Simulation summary

[WC] Na2TaNbS6 [R3, #146] (remark: doubtful: it includes the strain energy of another functional's geometry): formation energy per atom = -1.0 eV per atom
[PBE+rVV10L] NbMoSe4 [Pmma, #51], two-dimensional (2D) nanosheet, 1 layer (remark: doubtful: it includes the strain energy of another functional's geometry): formation energy per atom = -0.7 eV per atom
[WC] WCrPN [P3m1, #156] (remark: doubtful: it includes the strain energy of another functional's geometry): formation energy per atom = -0.4 eV per atom
[r²SCAN] rock-salt titanium mononitride [Fm-3m, #225]: formation energy per atom = -2.0 eV per atom [expt.: formation enthalpy = -336 kJ/mol, or -1.74 eV/atom (NaCl type, 298 K)]